AlH2(CH3O)(a) → AlH2(a) + CH3O(a) at the Al-terminated Al3Ta(110) surface by optB88-vdW//rev-vdW-DF2 (remark: the same calculation in rev-vdW-DF2 missed its lab check; the top lies below the separated reactants or products) → intrinsic activation energy of the surface step, from the adsorbed reactant 0.49 eV, transition-state level on the energy profile, with the gas-phase reactant as zero -1.97 eV
amorphous InGaZnO4 of low density (5.24 g/cm³), In atom (bonded to 5 O; to 6 O without the defect; 2.78 Å from the defect) at an O vacancy (charge 0; the missing O was bonded to 3 In and 1 Zn; nearest metals In at 1.5 Å, In at 2.0 Å, Zn at 2.8 Å, In at 2.8 Å and In at 3.3 Å) by r2SCAN meta-GGA (remark: such values missed their lab check, which had only other elements; a learned potential made the glass) → ¹¹⁵In quadrupolar coupling constant C_Q 279 MHz, quadrupole asymmetry parameter η 0.40
orthorhombic La2SnZn5 in Cmcm, no. 63, r2SCAN structure, axes a < c < b by r2SCAN+SOC → (ρ₀λ)_a, constant mean free path 17.9 ×10⁻¹⁶ Ω m², ρ₀λ product along b (constant mean free path approximation) 48.2 ×10⁻¹⁶ Ω m², ρλ along the c axis at constant λ 30.9 ×10⁻¹⁶ Ω m², constant-mean-free-path ρλ (harmonic mean over the three principal axes) 27.6 ×10⁻¹⁶ Ω m²
alpha-Al2O3 in R-3c, no. 167, native O interstitial (O_i), net spin 1 μB at charge +1 and 0 μB at charge 0 by HISS (remark: the carrier changes its orbital on the way; from an extrapolated curve; such barriers missed their lab check, and real ones can be far lower) → classical thermal barrier for hole capture from the 1D configuration-coordinate model, starting charge state 0 0.00 eV